Simulation summary

Calculations on Pt3SSe3Te2 [#8] (+2% biaxial strain in the (001) plane) with HSE06 yield a DOS near E_F (about ±0.2 eV) of 0.223 states/eV per atom.
With PBEsol, we obtain for Mn7Ru [#139] (on the lattice of V7Ru) a DOS near E_F (about ±0.2 eV) of 2.124 states/eV per atom, a DOS spin polarization near E_F of 62.35 % and a maximum local spin moment of 2.381 μ_B.
With TM, we obtain for ScNiCuAl [#164] a DOS near E_F (about ±0.2 eV) of 0.604 states/eV per atom.
Calculations on VRuCoGa [P4mm] with PBEsol yield a DOS near E_F (about ±0.2 eV) of 0.882 states/eV per atom, an average band velocity magnitude at E_F of 1.663 10⁵ m/s, a DOS spin polarization near E_F of 29.84 %, a Hill-averaged shear modulus G_H of 78.56 GPa, a Hill Young's modulus E_H of 207.6 GPa and an elastic constant C11 of 285.0 GPa.
Calculations on TiMoReS6 [#156] with rVV10 yield a DOS near E_F (about ±0.2 eV) of 0.463 states/eV per atom and a maximum local spin moment of 0.279 μ_B.
With r²SCAN, we obtain for Mn2FeGe3 [#65] a DOS near E_F (about ±0.2 eV) of 0.388 states/eV per atom, a DOS spin polarization near E_F of -10.36 %, a Hill-averaged shear modulus G_H of 83.32 GPa, a Hill Young's modulus E_H of 203.7 GPa, a maximum local spin moment of 2.493 μ_B and a local orbital moment on the most magnetic species of 0.025 μ_B.
With HSE12, we obtain for InAlAsSb [P4/mmm] (on the lattice of InGaAsSb) a DOS near E_F (about ±0.2 eV) of 0.453 states/eV per atom and an average band velocity magnitude at E_F of 8.718 10⁵ m/s.
With r²SCAN, we obtain for W2AlC [#194] (+3.38% shear strain between [11-20] and [0001]) a DOS near E_F (about ±0.2 eV) of 0.619 states/eV per atom, a strain energy per atom of 6.647 meV per atom and a shearing stress of 4.640 GPa.
Calculations on Ti2NbAl5 [I4/mmm] with optB88-vdW yield a DOS near E_F (about ±0.2 eV) of 0.617 states/eV per atom.
With TPSS, we obtain for Fe4TiSi3 [P4/mmm] (+2% biaxial strain in the (001) plane) a DOS near E_F (about ±0.2 eV) of 0.175 states/eV per atom.
With MS2, we obtain for ZrAg3S4 [#215] a DOS near E_F (about ±0.2 eV) of 0.858 states/eV per atom.
With HSE06, we obtain for Nb4GaC2 [#166] (+2% uniaxial strain along [11-20], other dimensions held) a DOS near E_F (about ±0.2 eV) of 0.343 states/eV per atom.
Calculations on β′-TiNi2Al with TM yield a DOS near E_F (about ±0.2 eV) of 0.851 states/eV per atom and an average band velocity magnitude at E_F of 2.891 10⁵ m/s.
With BLYP, we obtain for Sr2Au6In [Fm-3m] (at 1 GPa) (remark: doubtful) a DOS near E_F (about ±0.2 eV) of 0.241 states/eV per atom.
Calculations on RhPdAs [#129] with r²SCAN yield a DOS near E_F (about ±0.2 eV) of 0.144 states/eV per atom.
With r²SCAN, we obtain for RhAg3Pd2 [P4/mmm] a DOS near E_F (about ±0.2 eV) of 0.659 states/eV per atom, a DOS spin polarization near E_F of -43.21 % and a maximum local spin moment of 0.974 μ_B.
Calculations on CuCdGe2As4 [#82] (-1.2% biaxial strain in the (001) plane) with HSE06 (remark: doubtful: the average over energy may be far from the value at the Fermi level itself, and can even change the other way) yield a DOS near E_F (about ±0.2 eV) of 0.379 states/eV per atom.
With EV93, we obtain for InGa3N3As [R3m] (remark: doubtful) a DOS near E_F (about ±0.2 eV) of 0.149 states/eV per atom.
With MVS, we obtain for MnS2 [#164] (+3.6% biaxial strain in the (0001) plane) a DOS near E_F (about ±0.2 eV) of 0.210 states/eV per atom, an average band velocity magnitude at E_F of 4.107 10⁵ m/s, a DOS spin polarization near E_F of 84.12 % and a maximum local spin moment of 3.427 μ_B. As measured, unstrained MnS2 (Pa-3) has an ordered moment of 5 μB (for Mn, 4.2 K).
With AM05, we obtain for FeRu4In5 [#123] a DOS near E_F (about ±0.2 eV) of 1.115 states/eV per atom, a DOS spin polarization near E_F of -27.20 % and a maximum local spin moment of 2.142 μ_B.
Calculations on alpha-Pt2Si (+2.4% biaxial strain in the (100) plane) with PBEsol yield a DOS near E_F (about ±0.2 eV) of 0.248 states/eV per atom, an average band velocity magnitude at E_F of 10.89 10⁵ m/s, a strain energy per atom of 11.47 meV per atom and an average in-plane stress (tensile positive) of 4.555 GPa.
With PBEsol, we obtain for ScCu2Zn [#225] a DOS near E_F (about ±0.2 eV) of 0.618 states/eV per atom, an average band velocity magnitude at E_F of 4.905 10⁵ m/s, a Hill-averaged shear modulus G_H of 33.76 GPa, a Hill Young's modulus E_H of 92.13 GPa, an elastic constant C11 of 138.9 GPa and an elastic constant C12 of 100.2 GPa.
With LDA, we obtain for Cu3PS4 [P-43m] (remark: doubtful: the average over energy may be far from the value at the Fermi level itself, and can even change the other way) a DOS near E_F (about ±0.2 eV) of 0.163 states/eV per atom.
Calculations on MnNi6Al [#123] with PBEsol yield a DOS near E_F (about ±0.2 eV) of 0.954 states/eV per atom, a DOS spin polarization near E_F of -14.84 % and a maximum local spin moment of 3.025 μ_B.
With PBEsol, we obtain for HfMoW2Si4 [#47] a DOS near E_F (about ±0.2 eV) of 0.545 states/eV per atom.
With MN12-L, we obtain for ordered Hf1.5Zr0.5C [#6] (+2% uniaxial strain along [010]) a DOS near E_F (about ±0.2 eV) of 0.539 states/eV per atom.
With r²SCAN, we obtain for CaIn2Sb [#123] (on the lattice of CaIn2Bi) a DOS near E_F (about ±0.2 eV) of 0.403 states/eV per atom.
With rMS-RPBEl, we obtain for PtNi6Ge [#187] (spins alternating (0001) planes) a DOS near E_F (about ±0.2 eV) of 1.214 states/eV per atom, a DOS spin polarization near E_F of -56.25 % and a maximum local spin moment of 0.480 μ_B.
Calculations on B19 TiPd [#51] (+1% uniaxial strain along [001]) with WC yield a DOS near E_F (about ±0.2 eV) of 1.151 states/eV per atom and an average band velocity magnitude at E_F of 2.969 10⁵ m/s.
Calculations on Ga2Al2N3P [#160] (-1% biaxial strain in the (0001) plane) with PBEsol yield a DOS near E_F (about ±0.2 eV) of 0.132 states/eV per atom, a strain energy per atom of 1.758 meV per atom and an average in-plane stress (tensile positive) of -2.129 GPa.
Calculations on ZrGe2 [#180] with HSE06 yield a DOS near E_F (about ±0.2 eV) of 0.315 states/eV per atom.
Calculations on Pb2TeSe [P4/mmm] (on the lattice of Ba2TeSe) with LDA yield a DOS near E_F (about ±0.2 eV) of 0.648 states/eV per atom and an average band velocity magnitude at E_F of 3.577 10⁵ m/s.